DFT results

| formula | space group | case | functional | remark | result |
|---|---|---|---|---|---|
| LiCaCoH6 | F-43m | - | evGW0@r2SCAN | - | calculated smallest direct gap 3.987 eV |
| Rb3KI4 | Cmmm | -1% biaxial strain in the (001) plane | GGA-PBEsol | - | lowest optical phonon at the zone centre (negative if imaginary) 22.54 cm⁻¹; mean electronic relative permittivity 2.908; long-wavelength refractive index (mean over directions) 1.705 |
| Y$_{4}$TeSe$_{3}$At$_{4}$ | Cm | - | r2SCAN+D3(BJ) | - | hole mass (harmonic mean over directions) 0.536 m_e; highest zone-centre vibration of the computed cell 206.2 cm⁻¹ |
| Ir3Li | P4/mmm | - | GGA-PBEsol | - | elastic constant C33 67.36 GPa; elastic constant C44 136.9 GPa; Drude plasma energy (mean over directions) 6.497 eV; Drude plasma energy (in the basal plane) 6.951 eV; Drude plasma energy (along c) 5.478 eV; resistivity times mean free path, ρλ (mean over directions) 7.132 10⁻¹⁶ Ω m² |
| AlHfPd$_{2}$ | P4/mmm | - | r²SCAN | - | resistivity times mean free path, ρλ (in the basal plane) 6.546 10⁻¹⁶ Ω m²; resistivity times mean free path, ρλ (along c) 15.09 10⁻¹⁶ Ω m² |
| CdHg$_{3}$Se$_{2}$STe | Cm | - | r²SCAN | - | calculated band gap 0.00 eV |
| InGa$_{5}$P$_{4}$As$_{2}$ | P1 | - | GGA-PBEsol | - | hole mass (harmonic mean over directions) 0.153 m_e; shear modulus (Hill average) 45.29 GPa; Young's modulus (Hill average) 113.3 GPa; Poisson's ratio (Hill average) 0.251; Vickers hardness (empirical estimate) 6.839 GPa |
| In4NAs2Bi | P3m1 | - | HSE06 | - | calculated band gap 0.00 eV |
| AgSiF6 | P-1 | - | optB88-vdW | - | density of states within about 0.2 eV of the Fermi level 0.671 states/eV per atom |
| KRbTl2O2 | Cm | -1.6% biaxial strain in the (010) plane | r²SCAN | - | static dielectric constant 9.5 |
| SrCaHf2O6 | Imm2 | - | HSE06 | - | calculated band gap 5.71 eV |
| PdO2 | P-3m1 | - | LDA | doubtful: it relaxed to a cell whose proportions differ from the given one's by over 8%; without LO-TO splitting | highest zone-center phonon 590 cm-1 |
| CuPt$_{3}$ | P4/mmm | - | GGA-PBEsol | doubtful | density of states within about 0.2 eV of the Fermi level 1.379 states/eV per atom; mean Fermi velocity 3.443 10⁵ m/s |
| Zr3S2Se4 | R3 | +1% uniaxial strain along [0001] | r2SCAN+D3(BJ) | - | lowest optical phonon at the zone centre (negative if imaginary) 65.06 cm⁻¹ |
| AsOF | Pna21 | +1% uniaxial strain along [001] | rVV10 | doubtful: it relaxed to a cell whose proportions differ from the given one's by over 8% | volume 16.6 Å³/atom |
| RbKHgTe | I$\bar{4}$m2 | - | PET-OMAD-S+D3(BJ) (machine-learned potential) | - | volume 33.2 Å³/atom |